Computed values

compound; symmetry; theory; Pd 4d partial density of states at the Fermi level per eV per Pd atom; Cu 3d partial density of states at the Fermi level per eV per Cu atom; Au 5d partial density of states at the Fermi level per eV per Au atom
intermetallic Pd3Cu5Au3; #8; r²SCAN; 0.28; 0.095; 0.080